Calculations on gaseous Pd(PF3)2⁺ (doublet, cation of: bis(trifluorophosphine)palladium) with ωB97X-D3(BJ) yield a zero-point energy of 0.591 eV.
With ωB97X-D3(BJ), we obtain for gaseous MoF4Cl2 (name: dichlorotetrafluoromolybdenum) a zero-point energy of 0.341 eV, a lowest harmonic wavenumber of 86 cm-1 and a highest harmonic wavenumber of 735 cm-1.
With ωB97X-D3(BJ), we obtain for gaseous GeH3F (name: fluorogermane) a zero-point energy of 0.701 eV, a lowest harmonic wavenumber of 639 cm-1 and a highest harmonic wavenumber of 2219 cm-1.
Calculations on gaseous C6H5Cl⁺ (doublet, cation of: chlorobenzene) with ωB97X-D3(BJ) yield a zero-point energy of 2.481 eV.
With ωB97X-D3(BJ), we obtain for gaseous Ir(C5Me5)(cod)⁺ (doublet, cation of: (1,5-cyclooctadiene)(pentamethylcyclopentadienyl)iridium) a zero-point energy of 11.159 eV.
With ωB97X-D3(BJ), we obtain for gaseous AsH2(NMe2) (name: (dimethylamino)arsine) a zero-point energy of 2.695 eV.
Calculations on gaseous CH2SiH3⁻ (singlet, anion of: silylmethyl radical) with ωB97X-D3(BJ) yield a zero-point energy of 1.244 eV, a lowest harmonic wavenumber of 206 cm-1 and a highest harmonic wavenumber of 3154 cm-1.
With ωB97X-D3(BJ), we obtain for gaseous GaMe2(Me-amd)⁺ (doublet, cation of: (N,N'-dimethylacetamidinato)dimethylgallium) a zero-point energy of 5.518 eV.
With ωB97X-D3(BJ), we obtain for gaseous AsO2H⁻ (doublet, anion of: hydridodioxoarsenic) a zero-point energy of 0.335 eV.
With ωB97X-D3(BJ), we obtain for gaseous SiMe3(tBu)⁺ (doublet, cation of: (tert-butyl)trimethylsilane) a zero-point energy of 6.327 eV.
Calculations on gaseous GeClI⁻ (doublet, anion of: chloroiodogermylene) with ωB97X-D3(BJ) yield a zero-point energy of 0.037 eV.
Calculations on gaseous Mn(allyl)2⁻ (quintet, anion of: bis(allyl)manganese) with ωB97X-D3(BJ) (remark: a ground state's spin is unsure) yield a zero-point energy of 3.675 eV.
Calculations on gaseous CoCp(CO)⁻ (doublet, anion of: carbonyl(cyclopentadienyl)cobalt) with ωB97X-D3(BJ) yield a zero-point energy of 2.449 eV.
Calculations on gaseous InMe2(NHMe)⁻ (doublet, anion of: dimethyl(methylamido)indium) with ωB97X-D3(BJ) yield a zero-point energy of 3.312 eV.
With ωB97X-D3(BJ), we obtain for gaseous ClO⁺ (triplet, cation of: chlorine monoxide) a zero-point energy of 0.072 eV and a harmonic wavenumber of 1160 cm-1.
With ωB97X-D3(BJ), we obtain for gaseous Rh(CO)4⁻ (singlet, anion of: tetracarbonylrhodium) a zero-point energy of 0.841 eV.
Calculations on gaseous SbCl2(OEt) (name: dichloro(ethoxo)antimony) with ωB97X-D3(BJ) yield a zero-point energy of 1.994 eV.
Calculations on gaseous CpH (name: cyclopentadiene) with ωB97X-D3(BJ) yield a zero-point energy of 2.546 eV.
Calculations on gaseous PdO⁺ (quartet, cation of: palladium monoxide) with ωB97X-D3(BJ) yield a zero-point energy of 0.040 eV and a harmonic wavenumber of 646 cm-1.
Calculations on gaseous La(OMe)2⁻ (singlet, anion of: dimethoxolanthanum) with ωB97X-D3(BJ) yield a zero-point energy of 2.191 eV.
With ωB97X-D3(BJ), we obtain for gaseous CF2Br (name: bromodifluoromethyl radical) a zero-point energy of 0.270 eV.
Calculations on gaseous NbF5(C2H4) (name: (ethylene)pentafluoroniobium) with ωB97X-D3(BJ) yield a zero-point energy of 1.788 eV.
Calculations on gaseous Ru(C6H6) (name: (benzene)ruthenium) with ωB97X-D3(BJ) yield a zero-point energy of 2.795 eV.
Calculations on gaseous COBr2 (name: carbonyl bromide) with ωB97X-D3(BJ) yield a zero-point energy of 0.263 eV.